First-principles data

r2SCAN+rVV10 gives (ethylcyclopentadienyl)(pyrrolyl)ruthenium adsorbed on a full inhibitor layer of bis(dimethylamino)dimethylsilane (bound by SiMe2(NMe2)2 + H* → SiC4H12N* + C2H7N; 2.1 per nm²), less one molecule per cell, on amorphous SiO2 with 4.1 OH per 100 Å² of surface (1.45 nm² cell) (remark: not checked against measurements; one patch of a glass that a learned potential made; the reference layer relaxed to a lower form; the slab has a lower form) a molecular adsorption energy (negative if bound) of -1.03 eV.